Computed values

hydroxylated hexagonal La2O3(0001) surface with 10.0 OH/nm², band of the O-H stretch of weakly hydrogen-bonded OH bonded to two La (mixed with the O-H stretch of OH bonded to three La; one mode per cell), 1.2 nm² per periodic cell by r2SCAN+rVV10 (remark: such values missed their lab check in r2SCAN+rVV10; one of several forms of this termination; rough for a hydrogen-bonded group) -> anharmonic wavenumber (Morse estimate) 3609 cm-1
the reaction Ni(Me-amd)* → Ni(CH3NC(CH3)NCH2)* + H* on Al-terminated Ni2Al3(10-11), Me-amd: N,N'-dimethylacetamidinate by r2SCAN+rVV10//rev-vdW-DF2 (remark: this method puts whole depositions too far uphill) -> reaction energy (each species adsorbed separately) -0.22 eV